First-principles data

| formula | space group | method | bulk modulus B_0 [GPa] |
|---|---|---|---|
| Hf3NiAl3Ge2 | P-62m | r²SCAN | 138 |
| W2Ru3Ir3 | Pm | r²SCAN | 362 |